DFT results

With r2SCAN, we obtain for CaScIn [Pnma] a Sc 3d orbital occupancy per atom of 1.7, a Sc 3d-band center vs. E<sub>F</sub> (occupied states) of -1.20 eV, an In 5s orbital occupancy per atom of 1.4, an In 5s-band center vs. E<sub>F</sub> (occupied states) of -5.64 eV, an In 5p orbital occupancy per atom of 3.4 and an In 5p-band center vs. E<sub>F</sub> (occupied states) of -1.42 eV. Calculations on InSc<sub>6</sub>S<sub>4</sub> [Cmcm, orthorhombic] with r2SCAN yield a resistivity–mean free path product along the worst axis of 52.6 ×10⁻¹⁶ Ω m².